Simulation summary

PBEsol predicts that ordered Hf0.25Ti0.75Si2 (space group C222, #21) has a D(E) averaged from about 0.4 eV below to about 0.4 eV above E_F of 0.359 states/eV per atom. PBEsol predicts that the point defect V(Al)^0 in β-LiAl (space group Fd-3m, #227) (supercell of 32 atoms) has a D(E) averaged from about 0.4 eV below to about 0.4 eV above E_F of 0.191 states/eV per atom.